- monoclinic silver bismuth sulfide Ag2BiS3 (space group P21/c): DFT-PBEsol mean distance from the Ag site to its first shell of neighbours 2.403 Å
- monoclinic lithium niobium silver oxide Li4NbAg3O8 (space group C2/m): DFT-PBEsol mean distance from the Ag site to its first shell of neighbours 2.152 Å
- monoclinic intermetallic CsYAg8 (space group C2/m): DFT-PBE mean distance from the Ag site to its first shell of neighbours 2.916 Å